Crystal & Symmetry & Case & Functional & Result \\
\hline
MgTiAuPt & F-43m & - & DFT-PBEsol & theoretical energy gap 0.0 eV \\
hexagonal Sr₂NiCuSb₂ & P-6m2 & - & r²SCAN+rVV10 & average volume per atom 25 Å^3/atom \\
Sr2SnO2SeS & Cm & +0.5% biaxial strain in the (100) plane & DFT-r2SCAN & average volume per atom 21 Å^3/atom \\
cubic Pb₂AlTaO₆ & Fm-3m & - & DFT (LDA) & softest optical mode frequency at q = 0 (negative if unstable) -36.19 cm^-1 \\
triclinic Mg₅CdS₂Se₄ & P1 & - & TASK & theoretical energy gap 4.4 eV \\
orthorhombic TiRhSi & Pnma & - & DFT-PBEsol & density of states within about 0.4 eV of the Fermi energy 0.730 states/eV per atom; arithmetic mean of the Voigt and Reuss shear moduli 97.89 GPa; modulus of elasticity (Hill average) 253.2 GPa; isotropic Poisson ratio (VRH) 0.293; vL (polycrystal) 6.907 km s⁻¹; polycrystalline transverse sound velocity 3.736 km s⁻¹ \\
trigonal PbV₂O₆ & P-31m & - & DFT-r2SCAN & average volume per atom 13 Å^3/atom \\
tetragonal CaCuSi₃ & I4mm & - & N12 & E_f -0.3 eV per atom \\